Simulation summary

decomposition of surface-bound BHCl2 to surface-bound BHCl and chlorine adatom on Ru(0001); rev-vdW-DF2 (remark: not checked against measurements); energy of reaction with all species adsorbed separately: -0.78 eV
gaseous GeCl4(NHMe2), name: tetrachloro(dimethylamine)germanium; binary-encounter-Bethe (BEB) theory on Hartree-Fock orbitals with an ωB97M-V threshold (remark: not checked against measurements); total electron-impact ionization cross section Q_ion(100 eV): 21.9 Å²; total electron-impact ionization cross section Q_ion(200 eV): 17.1 Å²; total electron-impact ionization cross section Q_ion(500 eV): 9.90 Å²; total electron-impact ionization cross section Q_ion(1000 eV): 5.96 Å²
the gas-phase dissociative electron attachment e⁻ + MoClI → MoI⁻ + Cl; r²SCAN-D4//ωB97X-D3(BJ) (remark: not checked against measurements); thermochemical threshold at 0 K: 2.45 eV
amorphous InGaZnO4 (a-InGaZnO4), O atom (bonded to 2 Ga and 1 Zn; 3.85 Å from the defect) at an O vacancy holding one H (charge -1; as H on metal; the missing O was bonded to 1 In, 1 Ga and 1 Zn; nearest metals Zn at 2.0 Å, In at 2.1 Å, Ga at 2.2 Å, Ga at 2.6 Å and Ga at 2.9 Å); r²SCAN (remark: such values missed their lab check; a learned potential made the glass; it may ionize in a larger cell; metals trap two of the electrons, and in HSE06 such forms are almost never as stable as charge +1); ¹⁷O quadrupole coupling C_Q (eQV_zz/h): 5.24 MHz; asymmetry parameter of the nuclear quadrupole interaction: 0.52
F on O's site in amorphous In-Ga-Zn oxide (In:Ga:Zn = 5:1:3), at an O site originally bonded to Zn at 1.90 Å, Zn at 2.10 Å, In at 2.11 Å, In at 2.15 Å; HSE06 (relaxed in HSE06) (remark: a learned potential made the glass; not checked against measurements; one site in one model); incorporation energy of ½F2 into the O vacancy (initial charge +2, final charge +1, Fermi energy at the CBM, negative if exothermic): -4.48 eV
amorphous In-Ga-Zn oxide (In:Ga:Zn = 3:1:2), O atom (bonded to 3 In and 1 Zn; 3.89 Å from the defect) at interstitial H (charge +1; as a hydroxyl; nearest metals Zn at 2.3 Å, Zn at 2.4 Å, In at 2.6 Å, In at 2.6 Å and In at 2.8 Å); r²SCAN (remark: such values missed their lab check; a learned potential made the glass); ¹⁷O quadrupole coupling C_Q (eQV_zz/h): -2.04 MHz; asymmetry parameter of the nuclear quadrupole interaction: 0.21
Ru2Al3 (space group I4/mmm), interstitial F, most stable site, F next to 3 Al and 1 Ru, F taken from HF with release of H2; PBEsol on rescaled r²SCAN geometries (remark: not checked against measurements); dissolution energy neglecting zero-point vibrations: 2.61 eV; heat of solution with the ZPE correction calculated in r2SCAN: 2.55 eV
loss of Cl⁻ from SnCl(NH2)2 on gas-phase electron attachment to leave neutral Sn(NH2)2; r²SCAN-D4//ωB97X-D3(BJ) (remark: not checked against measurements); thermochemical threshold at 0 K: -1.28 eV
CoSi2 (cobalt disilicide) (space group Fm-3m), Fe_Co center; r²SCAN + defect scattering theory (remark: not checked against measurements); dilute-limit defect resistivity per at.%: 1.18 μΩ cm per at.%
(10-10) surface of AlN with one NH2 group bound to each outermost aluminum atom and one hydrogen atom to each outermost nitrogen atom, Si atom (in ClH2Si; bonded to 2 H and Cl, and to 2 N of the surface) of the adsorbed product of the step N-H* + SiH2Cl2 → N-SiH2Cl* + HCl, surface coverage 1.08 nm⁻²; PBEsol ΔSCF on r²SCAN+rVV10 geometries (remark: not checked against measurements; the product may have lower forms); Si 2p3/2 core-level shift (CLS) referenced to Si with 2 H and 2 Cl neighbors in the free SiH2Cl2 molecule: -3.74 eV
Mo5Si3 (pentamolybdenum trisilicide) (space group I4/mcm); PBEsol + defect scattering theory (remark: not checked against measurements; this defect holds the excess only above a site fraction of about 1e-08 at 400 °C); residual resistivity rise per at.% of Si above stoichiometry, dilute limit, excess Si replacing Mo on the 4b Wyckoff site: 24.6 μΩ·cm
Cl + Nb system (two neutral atoms in free space), lowest state found, classical two-body scattering using the repulsive portion of V(R), COM collision energy; scalar-relativistic r²SCAN (remark: not checked against measurements); diffusion cross-section Q⁽¹⁾ at E = 100 eV: 3.99 Å²; diffusion cross-section Q⁽¹⁾ at E = 300 eV: 2.42 Å²; diffusion cross-section Q⁽¹⁾ at E = 1000 eV: 1.21 Å²; diffusion cross-section Q⁽¹⁾ at E = 3000 eV: 0.580 Å²
low-cristobalite SiO2(101) carrying 4.9 single silanol (≡Si–OH) sites per nm², etch step (*O)2SiCl2 + HF(g) → (*O)SiCl2F + *OH (HF breaking the Si-O back bond; once the site has reacted with 1 HCl), A_cell = 1.63 nm²; rev-vdW-DF2//r²SCAN+rVV10 (remark: r2SCAN+rVV10 missed its lab check on barriers); intrinsic activation barrier (referenced to the adsorbed reactants): 1.56 eV; TS energy relative to isolated reactants: 0.98 eV; backward barrier: 0.96 eV
the aqueous cleavage of the Si-O bond of Si(OH)3-OSi(OH)3 (a cluster model of SiO2) by OH⁻, 6 further explicit waters, etchant at 1 mol/L, associative path; ωB97M-V/SMD//B3LYP-D4 (remark: this method missed its lab check; in ωB97M-V/SMD it lies below a neighboring minimum, so is no barrier from that side); free energy at 25 °C of the second activated complex (2 hydrogen transfers) relative to the sum of the individual reactant free energies: 19.4 kJ/mol
Si–O bond cleavage in SiF3-OSiH3 (a cluster model of SiO2) by H3PO4 in aqueous solution, microsolvated by 3 extra waters, 1 mol/L etchant, associative route; DLPNO-CCSD(T)/CBS//B3LYP-D4 plus ωB97M-V/SMD solvation (remark: this method missed its lab check; the change with temperature is unreliable); log10 of the Eyring rate constant per bond (s⁻¹) at 80 °C and 1 M etchant: 1.2; log10 of the Eyring rate constant per bond (s⁻¹) at 160 °C and 1 M etchant: 1.3
B-doped Ge (Fd-3m, 3.12 at.% substitutional B, 1.4×10²¹ cm⁻³), periodic array of neutral dopants, at the undoped r2SCAN lattice, conduction band edge taken at L; r²SCAN (remark: the same calculation in HSE06 missed its lab check); effect of spin-orbit interaction on the optical effective mass m*_opt (pure host, rigid bands, equal hole count): 9 %
Hf0.5Zr0.5O2:(La,Ta) in the polar Pca2₁ phase, on 6.25% and 6.25% of cation sites respectively, cell and ions relaxed to zero stress, single Hf14Zr14La2Ta2O64 SQS cell, single-domain state, 1 along the long axis, 3 along P measured from the fluorite phase; r²SCAN+rVV10 (remark: not checked against measurements); piezoelectric modulus d33: -3.1 pm/V; piezoelectric modulus d31: -3.5 pm/V; piezoelectric modulus d32: -1.8 pm/V; piezoelectric modulus d15: -3.1 pm/V; piezoelectric modulus d24: 8.2 pm/V; d33,f piezo coefficient of a clamped thin film (c-axis direction): -4.83 pm/V
neutral loss of NH2 on electron ionization of gaseous Mo(NH2)2 (products: Mo(NH2)⁺ + NH2 + 2 e⁻); B2GP-PLYP-D3(BJ)//ωB97X-D3(BJ) (remark: not checked against measurements); thermochemical threshold at 0 K: 10.39 eV
the transition state in the aqueous oxidation of the Ge-H bond of GeH(GeH3)(OH)-H (a cluster model of germanium) by H2O2, 3 further explicit waters, etchant at 1 mol/L, one-step oxidation; at this point: Ge-O forms, H-O forms, Ge-H breaks, O-O breaks and 4 H transfers; ωB97M-V/SMD//B3LYP-D4 (remark: probably too high, as this functional overestimates saddles with a long O-O bond); Ge(central)–H(leaving) Wiberg index: 0.59; charge of the central Ge in Knizia's intrinsic atomic orbital scheme: 0.75 e; IAO charge q(H) of the leaving atom: 0.01 e; Wiberg bond index of the forming Ge–O bond: 0.11
Pt5SiSb (space group P4/mmm), after r2SCAN structural relaxation; r²SCAN + spin-orbit coupling + Boltzmann transport with a constant mean free path (remark: not checked against measurements); transverse ordinary magnetoresistance Δρ/ρ_0 (three-axis mean, B × mean free path = 100 T·nm): 1.0 %; transverse ordinary magnetoresistance Δρ/ρ_0 (three-axis mean, B × mean free path = 1000 T·nm): 32 %; longitudinal orbital magnetoresistance Δρ/ρ at Bℓ = 100 T nm, averaged over three axes: 0.44 %; longitudinal orbital magnetoresistance Δρ/ρ at Bℓ = 1000 T nm, averaged over three axes: 13 %
isolated In adatom on the bare TiN(100) surface; transition-state theory on r²SCAN+rVV10 (remark: this method missed its lab check on barriers; the program warned about an electronic state); rate constant k_hop(25 °C) per path, easiest direction: 5.2e+07 s⁻¹; rate constant k_hop(100 °C) per path, easiest direction: 3.9e+08 s⁻¹; rate constant k_hop(250 °C) per path, easiest direction: 3.8e+09 s⁻¹; rate constant k_hop(400 °C) per path, easiest direction: 1.4e+10 s⁻¹
indium gallium oxide (amorphous, 1 In per 5 Ga), Ga atom (neighbours O at 1.83, 1.84, 1.88 and 1.91 Å; nearest metal Ga at 2.83 Å; 2.77 Å from the defect) at interstitial H (charge +1; as a hydroxyl; nearest metals Ga at 2.4 Å, Ga at 2.5 Å, In at 2.5 Å, Ga at 2.8 Å and Ga at 2.9 Å); LAK on r²SCAN geometries (remark: such values missed their lab check; a learned potential made the glass; the sign means little, as η is near 1); C_Q(⁷¹Ga): 21.4 MHz; asymmetry parameter of the nuclear quadrupole interaction: 0.91
TiAl3 (space group I4/mmm), interstitial B, under 1 bar each of B2H6 and H2, if no compound forms; r²SCAN (remark: not checked against measurements); log₁₀ solubility of B (B/host atomic ratio) at 100 °C: -6.5
Ta(NtBu)(NEt2)3 adsorbed on Si0.5Ge0.5(100)-(2×1), with one H on each dimer atom, coverage 0.41 per nm², intact; r²SCAN+rVV10 (remark: one random arrangement of the alloy); shortest adsorbate-surface H(ads)···Ge(surf) contact (non-bonded): 3.03 Å; largest change in Ta-N bond length on adsorption: -0.033 Å
beta-Si3N4 (space group P63/m), Ge on Si's site, neutral, 1e20 defects/cm³, averaged over directions; PBEsol (partly with r²SCAN force constants) + T-matrix and Boltzmann transport (remark: the same calculation in r2SCAN missed its lab check; this method makes the pure crystal's conductivity far too high); additional thermal resistivity at room temperature: 5.1 m K/kW
adsorbate-free Cu(111) surface, ordered monolayer of the alkyne C14H26 (R-C≡CH → RCC* + ½ H2, R = dodecyl), molecular coverage 4.55 nm⁻², 1 per periodic cell; r²SCAN+rVV10 on rev-vdW-DF2 geometries (remark: not checked against measurements); reaction energy per molecule relative to the uncoated surface and gas-phase molecules (negative = favorable): -1.89 eV; surface work function prior to functionalisation: 4.94 eV
bare Co(0001) slab, surface Co atom (bonded to H and 9 Co; level with the adsorbate-free surface's top heavy atom; one of 6 alike) beside reacted AsH3 (split into As (on Co) and 3 × H (on Co)), surface coverage 1.19 nm⁻²; RPBE ΔSCF on r²SCAN+rVV10 geometries (remark: its lab check passed, but had no case like this; other products may be lower; about the mean of a spin-split line); ΔE_B(Co 2p3/2) relative to the substrate line: -0.14 eV
gas-phase electron-impact dissociative ionization MoOBr2 + e⁻ → Br⁺ + MoOBr + 2e⁻; PBE0-D3(BJ)//ωB97X-D3(BJ) (remark: not checked against measurements); thermochemical threshold at 0 K: 15.55 eV
substitutional fluorine impurity (F_O) in an amorphous oxide of In and Zn in the atomic ratio 1:5, O site, originally CN = 4 with r(O–Zn) = 1.93, 1.99, 2.04, 2.07 Å; HSE06 (remark: a learned potential made the glass; not checked against measurements; one site in one model); incorporation energy of ½F2 into the O vacancy (initial charge 0, final charge +1, Fermi energy at the CBM, negative if exothermic): -4.84 eV; incorporation energy of ½F2 into the O vacancy (initial charge +2, final charge +1, Fermi energy at the CBM, negative if exothermic): -3.97 eV
adsorbate-free α-Al2O3(0001), ordered monolayer of the carboxylic acid C13H26O2 (R-COOH → RCOO* + H*, R = dodecyl, H* on a surface anion); optB88-vdW on rev-vdW-DF2 geometries (remark: not checked against measurements; a small difference, which magnifies errors); differential reaction energy per molecule from 2.56 to 3.41 molecules/nm² (negative = favorable): -4.5 eV; differential reaction energy per molecule from 3.41 to 5.11 molecules/nm² (negative = favorable): -3.3 eV
transition state of the gas-phase reaction MoOF4 + SiH(OSiH3)3 → MoH(OSi(OSiH3)3)F4, singlet path; second reactant: a molecular model of a hydride; surface modeled: silica; ωB97X-D3(BJ); r(Si–H) for the bond being broken: 1.72 Å; Mayer bond index of the breaking Si···H bond: 0.36; Mo-H distance (forming bond): 1.80 Å; MBO of the forming Mo–H bond: 0.57; Si-O distance (forming bond): 1.94 Å; MBO of the forming Si–O bond: 0.53
reactant complex of the gas-phase ligand exchange Si(CH3)3(N(CH3)2) + AlH3 → SiH(CH3)2(N(CH3)2) + AlH2(CH3), spin multiplicity 1; ωB97X-D3(BJ); Al–C distance (bond formed in the reaction): 3.43 Å; aluminum-carbon bond order from Mayer analysis for the bond that the reaction forms: 0.00